Calculated properties

bare tetragonal SrTiO3(001), TiO2-ended, ordered monolayer of the amine C10H6F17N (R-NH2 → RNH2*, R = 1H,1H,2H,2H-perfluorodecyl), 2.2 × 10¹⁴ molecules/cm², 2 per cell by optB88-vdW on rev-vdW-DF2 geometries (remark: not checked against measurements) -> average reaction energy per adsorbate (uncoated surface and gas as reference, negative = favourable) -2.48 eV
F at the Σ3 (111)[11̄0] STGB in bcc W, interstitial segregant, 2.87 atoms/nm² of boundary by r²SCAN + Landauer transport (remark: this method missed its lab check on pure metals' clean boundaries; the solute changed the boundary's structure; the functionals differ widely on the added resistance; may not be converged) -> increase in resistance-area product over the clean boundary -0.090 fΩ m², RA product 1.38 fΩ m², average probability of electron reflection 53.9 %, conductance per area from the Landauer formula 0.3897 ×10¹⁵ S/m²
Si3Ge (P-4m2) with O on 2.08% of the Si sites (7.5×10²⁰ cm⁻³), ordered alloy, periodic array of neutral dopants, site beside 2 Si and 2 Ge, at the undoped r2SCAN lattice, site symmetry mm2, no spin-orbit coupling by TASK on r²SCAN geometries (remark: not checked against measurements; one dopant per cell can't show mixed charge states) -> number of itinerant carriers in the host bands per dopant 0.00
antipolar orthorhombic Pbca HfO₂ with a lanthanum cation fraction of 6.25% and a compensating oxygen-vacancy concentration of 1.56% of O sites, in-plane lattice fixed to the polar phase's (111) plane at -2% biaxial strain, most stable orientation of this phase, one Hf₃₀La₂O₆₃ special quasirandom structure by r²SCAN+rVV10 -> mean atomic charge of La from Bader analysis 2.12 e, mean atomic charge of Hf from Bader analysis 2.72 e, mean atomic charge of O from Bader analysis -1.36 e
amorphous InGaO_x (In/Ga = 1/1), Ga atom (bonded to 4 O; 2.49 Å from the defect) at interstitial H (charge -1; as a hydroxyl; nearest metals Ga at 2.3 Å, Ga at 2.5 Å, In at 2.5 Å, In at 3.2 Å and In at 3.2 Å) by LAK on r²SCAN geometries (remark: such values missed their lab check; a learned potential made the glass; metals trap two of the electrons, and in HSE06 such forms are almost never as stable as charge +1; includes a lasting rearrangement of the glass) -> C_Q(⁷¹Ga) 19.9 MHz
cyclo[CH(O)CH₂CH₂CHCHCH₂CH₂CH]* → cod* + O* on Rh(100), cod: 1,5-cyclooctadiene by rev-vdW-DF2 (remark: this method missed its lab check) -> forward activation barrier from the adsorbed reactant 0.85 eV
Cu on a Si site at the Si-terminated NiSi₂(111)/N-terminated TiN(111) coincidence interface, solute replacing Si, d = 1.7 Å from the interface plane, solute density 1/0.88 nm⁻², coincidence cell 7:12, twist 10.9°, ε(TiN) = -2.8%, -2.8% by DFT (r2SCAN) (remark: not checked against measurements; an idealized interface, with no sites tried inside the TiN) -> segregation energy relative to a substitutional site in bulk NiSi₂ (negative = favorable segregation) 1.14 eV
the reaction Ni(Me-amd)* → Ni* + Me-amd* on Si-terminated NiSi2(111) precovered with 5.2 Cl per nm², 1.15 nm² cell, Me-amd: N,N'-dimethylacetamidinate by r²SCAN+rVV10//rev-vdW-DF2 (remark: this method puts whole depositions too far uphill) -> reaction energy with each species adsorbed separately -0.21 eV
HfZrO4 in Pc, W on Hf's site next to interstitial H, net spin 2 μB at charge -1 and 1 μB at charge -2, in a metastable form at charge -1 by DD-r²SCAN (remark: such barriers missed their lab check, and real ones can be far lower) -> Marcus-theory energy barrier to electron capture, initial charge -1 0.00 eV
wurtzite GaN in P63mc, Al on Ga's site next to interstitial N, charge +2, C1 symmetry, local vibrational mode: the 7th highest of 8, in a phonon gap by DFT (r2SCAN) (remark: its lab check passed, but had no case like this) -> wave number within the harmonic approximation 400 cm^-1, harmonic wavenumber after ¹⁴N → ¹⁵N isotopic substitution at the defect N atom 399 cm^-1
hydrogen-terminated germanium (111) with one Ge-H bond per top-layer atom, etch step (*Ge)GeF3 + H2O(g) → *GeH + GeF3(OH)(g) (H2O breaking the last Ge-Ge back bond; once the site has reacted with 2 HF), 1.25 nm² slab model by RPBE//r²SCAN+rVV10 (remark: r2SCAN+rVV10 missed its lab check on barriers) -> energy barrier from the adsorbed reactants to the transition state 1.63 eV, energy of the transition state with respect to the infinitely separated reactants 1.61 eV
reaction producing Al(OH)₂(NH₂)(H₂O) plus AlCl₃(H₂O) from Al(OH)₂(NHAlCl₂(H₂O))(H₂O) and HCl in aqueous medium, undissociated solutes at 1 mol L⁻¹ in pure water, no explicit solvent molecules by LC-ωPBE-D3(BJ)/SMD//B3LYP-D4 (remark: checked against only a few measurements) -> ΔrG(25 °C) -50.8 kJ mol⁻¹